formula	space group	theory	ΔE vs. P-6m2 order [meV/atom]
HfZrSbAs	P63mc	RPA@r2SCAN	-1.116
YRu3AlSn	P6/mmm	MACE-MPA-0 (machine-learned potential)	19.58